DFT results

formula, space group, system, method, remark, enthalpy of formation [eV per atom], measured
ordered Zn0.5Hg0.5S0.25Se0.75, No. 160, -, HSE06 hybrid DFT, doubtful: it includes the strain energy of another functional's geometry, -0.6, -
La2YBiTe2, No. 44, -, r2SCAN meta-GGA, -, -1.6, -
SbAgSe2, R-3m, -, r2SCAN meta-GGA, -, -0.2, "SbAgSe2 (Fm-3m): formation enthalpy -91 kJ/mol (298 K, EMF)"
ordered CaHf0.5Ti0.5O3, No. 127, -, HSE06 hybrid DFT, -, -3.4, -
Sn2MnTe2F2, No. 115, -, HSE06 hybrid DFT, -, -1.1, -
WSO6, -, two-dimensional structure, r2SCAN meta-GGA, -, -1.4, -
Cu4ZrSnSe6, Cm, -, MACE-MPA-0 (machine-learned potential), -, -0.4, -
Y3Ni3Zn2N2, R-3m, -, MS-B86bl, doubtful: it includes the strain energy of another functional's geometry, -0.3, -